HSE06 run on near-interface V_O–N complex for a-Al2O3 on ZnO(11-20), 0.5 Å into the ZnO from interface 1 (remark: one site in one model; a metastable level; the defect moves or rebonds away from this site; includes a wider rearrangement of the stack; an unsure charge correction; its depth differs with its charge; this method missed its lab check) finished: ε(+4/+3) − E_VBM, ZnO = 0.33 eV